Simulation summary

| Compound | Symmetry | Case | Functional | Result |
|---|---|---|---|---|
| intermetallic InAl<sub>2</sub> | I4/mmm | P = 12 GPa | PET-OMAD-S (machine-learned potential) | lowest zone-centre optic mode frequency (negative when imaginary) 81.41 cm⁻¹ |
| intermetallic Ag<sub>2</sub>Sn<sub>3</sub> | P-3m1 | - | PBE | lowest zone-centre optic mode frequency (negative when imaginary) 43.52 cm⁻¹ |
| NiCu2Be | P4/mmm | - | MACE-MPA-0 (machine-learned potential) | lowest zone-centre optic mode frequency (negative when imaginary) 148.8 cm⁻¹ |
| ordered W<sub>0.6</sub>Mo<sub>0.4</sub>N | Amm2 | - | PET-OMat-S (machine-learned potential) | lowest zone-centre optic mode frequency (negative when imaginary) 56.79 cm⁻¹ |
| magnesium indium oxide (MgIn<sub>2</sub>O<sub>4</sub>) | Fd-3m | keeping the CdIn<sub>2</sub>O<sub>4</sub> lattice | LDA | lowest zone-centre optic mode frequency (negative when imaginary) 85.70 cm⁻¹ |
| MoPt2-type VPt2 | Immm | - | PBEsol | lowest zone-centre optic mode frequency (negative when imaginary) 110.0 cm⁻¹ |
| sodium magnesium zinc arsenide (Na<sub>2</sub>MgZnAs<sub>2</sub>) | P-4m2 | ε<sub>biax</sub> = +2% in the (001) plane | PBEsol | lowest zone-centre optic mode frequency (negative when imaginary) 93.94 cm⁻¹ |
| tetragonal WSi<sub>2</sub> | I4/mmm | ε<sub>biax</sub> = -0.75% in the (100) plane | PET-OMat-S (machine-learned potential) | lowest zone-centre optic mode frequency (negative when imaginary) 256.9 cm⁻¹ |
| ordered Hf<sub>0.5</sub>Ti<sub>0.5</sub>S<sub>2</sub> | P2/m | [010], [001] shear strain component = +2.25% | PBE+D3(BJ) | lowest zone-centre optic mode frequency (negative when imaginary) -80.42 cm⁻¹ |
| AsSbSeTe<sub>2</sub> | - | freestanding sheet | MACE-MPA-0 (machine-learned potential) | lowest zone-centre optic mode frequency (negative when imaginary) 47.92 cm⁻¹ |
| Cd2PI | R-3m | - | MACE-MPA-0 (machine-learned potential) | lowest zone-centre optic mode frequency (negative when imaginary) 16.95 cm⁻¹ |
| InVNAs | P3m1 | - | PET-OMat-S (machine-learned potential) | lowest zone-centre optic mode frequency (negative when imaginary) -48.82 cm⁻¹ |
| SnPbSi6 | R3m | - | PBE | lowest zone-centre optic mode frequency (negative when imaginary) 51.73 cm⁻¹ |
| ordered ZnSe<sub>0.5</sub>Te<sub>0.5</sub> | P3m1 | +1% strain applied along the [0001] axis | Stillinger-Weber (force field) | lowest zone-centre optic mode frequency (negative when imaginary) 76.03 cm⁻¹ |
| intermetallic Pd<sub>3</sub>Au<sub>2</sub>NiSn<sub>2</sub> | Pmm2 | - | SevenNet-0 (machine-learned potential) | lowest zone-centre optic mode frequency (negative when imaginary) 20.08 cm⁻¹ |
| scandium lead tantalum oxide (ScPb<sub>2</sub>TaO<sub>6</sub>) | Amm2 | ε<sub>biax</sub> = -2% in the (001) plane | PET-OMat-S (machine-learned potential) | lowest zone-centre optic mode frequency (negative when imaginary) 53.51 cm⁻¹ |
| intermetallic CoPd<sub>2</sub>Pt | P2/m | - | PET-OMat-S (machine-learned potential) | lowest zone-centre optic mode frequency (negative when imaginary) 57.53 cm⁻¹ |
| sodium tantalum niobium oxide (Na<sub>2</sub>TaNbO<sub>6</sub>) | P4/mmm | - | PBEsol | lowest zone-centre optic mode frequency (negative when imaginary) -152.0 cm⁻¹; average high-frequency dielectric constant 5.719; directionally averaged long-wavelength refractive index 2.392; refractive index difference n<sub>e</sub> − n<sub>o</sub> -0.006 |
| BAs | P6<sub>3</sub>/mmc | +3% strain applied along the [11-20] axis | LDA | lowest zone-centre optic mode frequency (negative when imaginary) 29.79 cm⁻¹ |
| CuAlCr2S6 | R3 | - | MACE-MPA-0 (machine-learned potential) | lowest zone-centre optic mode frequency (negative when imaginary) 62.75 cm⁻¹ |
| sodium zinc hafnium oxide (Na<sub>2</sub>ZnHfO<sub>4</sub>) | C2/m | [010], [100] shear strain component = +2.4% | PBEsol | lowest zone-centre optic mode frequency (negative when imaginary) 102.3 cm⁻¹ |
| AgBS<sub>2</sub> | I-42d | - | PET-OMat-S+D3(BJ) (machine-learned potential) | lowest zone-centre optic mode frequency (negative when imaginary) 22.01 cm⁻¹ |
| Zr<sub>2</sub>GeSiO<sub>8</sub> | I-4 | - | PBEsol | lowest zone-centre optic mode frequency (negative when imaginary) 159.4 cm⁻¹; average high-frequency dielectric constant 4.758; directionally averaged long-wavelength refractive index 2.181; refractive index difference n<sub>e</sub> − n<sub>o</sub> -0.037 |
| chalcopyrite CuGaSe<sub>2</sub> | - | P = 4 GPa | SevenNet-l3i5 (machine-learned potential) | lowest zone-centre optic mode frequency (negative when imaginary) 52.23 cm⁻¹ |